Simulation summary

According to r2SCAN, the O vacancy in Mo(110)/m-HfO2(010)/Mo(110) (in monoclinic HfO2, 6.7 Å from the outermost electrode layer at interface 1, site with 4 Hf nearest neighbours, areal density 9.4×10¹³ cm⁻²) (remark: one site in one model) has a defect charge state q at the Fermi level of the electrode of 0.00 e, a number of electrons the electrode gains from the defect, from Bader analysis of 0.01 and a shortest cross-vacancy Hf-Hf distance of 3.37 Å.
According to r2SCAN, migration of the N interstitial in cubic Sc2O3 (path: the lowest for long-range travel, charge +3) (remark: a rival form or path lies close; not checked against measurements) has a minimum eigenvalue of ΔP_ij = P_ij(saddle) − ⟨P_ij(ground state)⟩, averaged over orientations, P being the elastic dipole tensor (positive for expansion) of -7.6 eV, a ΔP_2 (ΔP_1 ≤ ΔP_2 ≤ ΔP_3), principal values of the saddle-point elastic dipole minus the orientation-averaged ground-state dipole, positive = expansive of -4.4 eV and a largest principal value of the saddle-point elastic dipole tensor relative to the orientationally averaged ground-state dipole tensor (positive for lattice expansion) of 2.2 eV.
At the r2SCAN level, interfacial Cu at coincident Mo(110)/Ti(0001) (solute on the most open Mo site, interfacial coverage 1 atom / 1.05 nm², surface cells matched 15:14, rotation 0.4°, Ti strained 1.4% and -0.6%) (remark: not checked against measurements; an idealized interface, with no sites tried inside the Ti; the partner has distorted; may depend strongly on the coverage) shows an impurity segregation energy with respect to the substitutional position in bulk Mo (negative = attractive) of -0.34 eV.
According to optB86b-vdW on r²SCAN geometries, Fe migration by the vacancy mechanism in VN (P-6m2) (on N's site, paired with a vacancy of N) (remark: not checked against measurements; an upper bound; activation energies built on it missed their lab check) has a migration barrier within the (001) plane of 3.34 eV, an upper bound on the migration barrier for three-dimensional diffusion of 4.44 eV and a maximum saddle-point energy of the dopant-moving jumps, with the lowest dopant–vacancy pair as zero of 2.92 eV.
At the HSE06 on r²SCAN+rVV10 geometries level, polar orthorhombic (Pca21) Hf0.5Zr0.5O2 with Al on 12.5% of the cation sites and W on 6.25% of the cation sites (stress-free, one quasi-random Hf13Zr13Al4W2O64 cell, uniform polarization reversal with oxygen crossing the cation planes, through Pbcm) (remark: not checked against measurements) shows a ferroelectric switching barrier of 193.7 meV per formula unit.
At the harmonic transition-state theory on optB88-vdW//rev-vdW-DF2 level, the surface step AlH(CH3)2(ads) → AlH(CH3)(ads) + CH3(ads) on Al/Ni-terminated NiAl(110) with a preadsorbed CH2CHCH2 coverage of 3.2 nm⁻² (surface cell area 0.94 nm²) (remark: the same calculation in rev-vdW-DF2 missed its lab check on clean surfaces' barriers; the saddle has no imaginary mode on a rigid slab) shows a log10 of the rate constant of the forward reaction in s⁻¹ at 200 °C of 9.0, a log10 of the rate constant of the forward reaction in s⁻¹ at 300 °C of 9.7, a log10 of the rate constant of the forward reaction in s⁻¹ at 400 °C of 10.2, a base-10 logarithm of the per-site reverse rate constant in s⁻¹ at 300 °C and unit coverages of 10.4 and a log10(s_r) at 300 °C, with s_r the reactive sticking coefficient without blocking by the layer of 0.0.
At the HSE06 ΔSCF on r²SCAN geometries level, an O atom (of a hydroxyl; neighbours Ga at 1.94 Å (which has 3 O), Zn at 2.10 Å (4 O), Zn at 2.12 Å (4 O); H at 0.981 Å; 0.98 Å from the defect) at interstitial H (charge -1; as a hydroxyl; nearest metals Zn at 2.4 Å, Zn at 2.5 Å, Ga at 2.6 Å, Zn at 2.7 Å and Ga at 3.2 Å) in gallium zinc oxide (amorphous, 1 Ga per 2 Zn) (remark: a learned potential made the glass; the structure isn't a minimum in HSE06; metals trap two of the electrons, and in HSE06 such forms are almost never as stable as charge +1; includes a lasting rearrangement of the glass; without the cell's charged background, about 0.2 eV higher per unit of positive charge) shows an O 1s core-level binding energy shift relative to the O average in the defect-free film of 1.36 eV.
At the ωB97M-V//ωB97X-D3(BJ) level, the gas-phase addition Ta((CH3)3CN)(N(CH3)2)3 + HCl → Ta((CH3)3CNH)(N(CH3)2)3Cl (remark: not checked against measurements) shows a heat of reaction ΔH at 298 K of -149.4 kJ/mol, a reaction Gibbs energy Δ_rG at 100 °C and 1 bar of -92.8 kJ/mol, a reaction Gibbs energy Δ_rG at 200 °C and 1 bar of -78.0 kJ/mol, a reaction Gibbs energy Δ_rG at 300 °C and 1 bar of -63.3 kJ/mol and a reaction Gibbs energy Δ_rG at 400 °C and 1 bar of -48.7 kJ/mol.